Simulation summary

## Na₃Li₃TePo₂ in Imm2
HSE results
remark: doubtful: it includes the strain energy of another functional's geometry
formation energy referenced to the Immm phases of Na₆TePo₂ and Li₆TePo₂: 45.84 meV per atom